CCo$_{3}$Ga (space group Pm-3m) / GGA-PBEsol / isotropic aggregate V$_{P}$: 6.930 km s⁻¹ / polycrystalline shear wave velocity: 3.686 km s⁻¹ / Debye temperature (elastic): 568.8 K
InMnTa$_{2}$ (space group P4/mmm) / r²SCAN / isotropic aggregate V$_{P}$: 4.565 km s⁻¹ / polycrystalline shear wave velocity: 2.417 km s⁻¹ / Debye temperature (elastic): 313.0 K
CoFeMnPt (space group Imm2) / GGA-PBEsol / isotropic aggregate V$_{P}$: 5.204 km s⁻¹ / polycrystalline shear wave velocity: 3.049 km s⁻¹ / Debye temperature (elastic): 441.4 K
LiMnNi$_{2}$ (space group Fm-3m) / MACE-MPA-0 (machine-learned potential) / isotropic aggregate V$_{P}$: 5.195 km s⁻¹ / polycrystalline shear wave velocity: 2.746 km s⁻¹ / Debye temperature (elastic): 401.1 K